Simulation summary

* ordered W₀.₅Mo₀.₅Se₀.₅Te₁.₅ in P2₁/m, 2D sheet, 1-layer slab: HSE06@PBE calculated band gap 1.61 eV
* fcc scandium: PBEsol calculated band gap 0.00 eV; vs experiment: Sc (P63/mmc): band gap 0 eV (a metal, no gap)